{"formula": "Ca adatom on free-standing O-doped 1H-WSe₂ monolayer (one upper-face Se replaced by O)", "case": "at its adsorption site for approach from above", "xc": "r2SCAN+rVV10", "remark": "the spin state depends on the k-mesh", "atomic moment of calcium by Hirshfeld analysis [Bohr magnetons]": 0.48, "total spin moment of the cell [Bohr magnetons]": 2}
{"formula": "single Ca adatom on a free-standing pristine 1H-MoSe₂ monolayer", "case": "in its adsorbed configuration", "xc": "r2SCAN+rVV10", "remark": "the spin state depends on the k-mesh", "atomic moment of calcium by Hirshfeld analysis [Bohr magnetons]": 0.57, "total spin moment of the cell [Bohr magnetons]": 2}